Calculations on a dilute Mn impurity in luberoite (Pt5Se4) with DFT-r2SCAN (remark: it replaces Pt) yield an enthalpy of dissolution per solute atom at saturation of 0.78 eV, a solute relaxation volume of 1.0 Å³ per solute atom and a magnetic moment of the solute atom of 3.7 Bohr magnetons. With r²SCAN+rVV10 with HSE06 band edges, we obtain for V on Cu's site in AgCuGa2Te2Se2 [C2] (remark: further charges may be stable) an E(2+/+) - E_VBM of 0.04 eV and an E_CBM - E(2+/+) of 1.16 eV. Calculations on BaAgSeF(102) [P4/nmm, tetragonal] (outermost layer AgF, subsurface Se, from the bulk band edges) with DFT-HSE06 yield an E_vac − E_VBM of 4.57 eV. With DFT-HSE06, we obtain for LiSrP3O9(001) [P-1, triclinic] (outermost layer O, subsurface P, O, O and 2 O, from the bulk band edges) an E_vac − E_VBM of 10.89 eV. Calculations on LaMgB3O7(110) [Cmme, orthorhombic] (outermost layer half a layer of BO, subsurface O) with DFT-r2SCAN yield an energy of filled surface states above the top of the valence band of 0.99 eV, a depth of empty surface states below the conduction band minimum of 0.11 eV and an isotropic part of the surface stress tensor (positive for tension) of 0.3 N/m. Calculations on the (11-1) surface of AgGaTeSe [Cc] (ending in Se over Ga, from the bulk band edges) with r²SCAN+rVV10 yield an E_vac − E_VBM of 5.46 eV. Calculations on Br on the S site in PtS2 (platinum disulfide) [R-3m, rhombohedral] with DFT-HSE06 yield an E(+/0) - E_VBM of 1.18 eV, an E_CBM - E(+/0) of 0.58 eV, an E(0/-) - E_VBM of 1.72 eV and an E_CBM - E(0/-) of 0.04 eV. With DFT-HSE06, we obtain for C on the As site neighboring Si on the Al site in zinc-blende aluminum arsenide [F-43m, cubic] (remark: shallow levels aren't counted) a most favorable charge state for all E_F from VBM to CBM of 0 e. With r²SCAN with HSE06 band edges, we obtain for C on the N site in Zn4P6ON12 [I-43m, cubic] a luminescence band width at 300 K for capture of a hole by the defect with charge -1 of 0.64 eV. Calculations on Ti on the Si site in 4H-silicon carbide (Wyckoff site 2a, (x, y, z) = (0, 0, 0), atomic chemical potentials minimizing the defect formation energy) with r²SCAN with HSE06 band edges yield a defect formation energy at mid-gap of 2.33 eV. Calculations on hcp scandium(0001) [P63/mmc, hexagonal] (outermost layer Sc, subsurface Sc) with DFT-r2SCAN yield a perpendicular relaxation of the outermost scandium atoms away from the slab's central plane of -0.05 Å. Calculations on BaGaAlSe4(100) [P4/nbm, tetragonal] (outermost layer 2 Se, subsurface BaGaAl, from the bulk band edges) with DFT-HSE06 yield an E_vac − E_VBM of 6.53 eV. With r²SCAN on a learned potential's paths, we obtain for Al interstitial migration in G-phase MnAl12 (path: the easiest) a migration barrier of 0.77 eV. Calculations on La3MgAlS7(11-20) [P63, hexagonal] (outermost layer La, subsurface LaS2, from the bulk band edges) with DFT-r2SCAN yield an electron affinity of 1.69 eV. With RPA+ on HSE06's orbitals, we obtain for W migration by the interstitial mechanism in GaN (wurtzite, charge +3, unpaired electrons: 1) (remark: this method missed its lab check) an E_mig (within the (0 0 1) plane) of 1.45 eV. With DFT-r2SCAN, we obtain for Ca interstitial migration in ZnO (zinc oxide) [P63mc, hexagonal] (wurtzite, 2+ charge state) (remark: In r2SCAN a form with the displaced host atom further from the guest, or the host further rearranged, lies up to 0.3 eV below the lowest compact form) an E_mig within the (0 0 1) plane of 0.43 eV and an upper bound on the 3D migration barrier of 0.89 eV. Calculations on Al on the Be site in Be2SeS [I-42d, tetragonal] with DFT-HSE06 (remark: further charges may be stable) yield an E(+/-) - E_VBM of 3.58 eV and an E_CBM - E(+/-) of 0.12 eV. With r²SCAN with HSE06 band edges, we obtain for a Zn-on-Se antisite in 2H-zinc selenide (defect formation energy minimized over growth conditions) a formation energy in the +2 charge state with the Fermi level at the valence band maximum of 0.20 eV, a formation energy in the +1 charge state with the Fermi level at the valence band maximum of 1.44 eV, a formation energy in the 0 charge state with the Fermi level at the valence band maximum of 2.90 eV, a formation energy in the -1 charge state with the Fermi level at the valence band maximum of 4.93 eV and a formation energy in the -2 charge state with the Fermi level at the valence band maximum of 7.55 eV. With DFT-HSE06, we obtain for the (102) surface of HfZrO4 (HZO) [P-4m2, tetragonal] (outermost layer half a layer of O, subsurface half a layer of O and Hf, from the bulk band edges) an E_vac − E_VBM of 9.03 eV. With r²SCAN with HSE06 band edges, we obtain for N on the O site in NaCaSiO3(OH) [P21, monoclinic] (2a (0.29, 0.69, 0.29)) a zero-phonon line (ZPL) for electron capture at q = 0 of 3.98 eV, a relaxation energy E_rel (electron capture, initial charge 0) of 1.57 eV, an average phonon energy ⟨ħω⟩ for electron trapping at a defect of charge 0 of 103 meV, a lower limit on the Huang–Rhys factor for electron capture by a center of charge 0 of 15.3, a classical CC-diagram barrier to nonradiative electron trapping by a defect of charge 0 of 0.92 eV and an emission peak energy for radiative electron capture in charge state 0 of 2.41 eV. With DFT-r2SCAN, we obtain for the (20-1) surface of FeRh2Se4 [C2/m] (ending in Se over Rh, Se and Fe) a surface energy per unit area of 0.49 J/m^2. Calculations on a self-trapped hole in Zn2As2O7 [C2/c] with DFT-r2SCAN yield a trapping energy of 0.50 eV, a trap level above the valence band edge of 2.01 eV and a lattice distortion energy of 1.51 eV. Calculations on Si on the vanadium site in CaBi6V4O20 [P-1, triclinic] (Wyckoff site 2i, x = 0.34, y = 0.38, z = 0.25) with r²SCAN with HSE06 band edges (remark: further charges may be stable) yield a number of unpaired electrons (q = 0) of 1 and a number of unpaired electrons (q = -1) of 0.00. With r²SCAN with HSE06 band edges, we obtain for O vacancy in scheelite SrWO4 [I41/a] (in the growth that favours it most) (remark: further charges may be stable) a formation energy in the +2 charge state with the Fermi level at the valence band maximum of -3.85 eV, a formation energy in the +1 charge state with the Fermi level at the valence band maximum of -1.43 eV and a formation energy in the 0 charge state with the Fermi level at the valence band maximum of 2.02 eV.